PET-MAD-S 1.6 (machine-learned potential) run on marcasite-type OsP₂ (#58) (remark: without LO-TO splitting) finished: highest phonon wavenumber at q = 0 (without LO–TO splitting) = 544 cm-1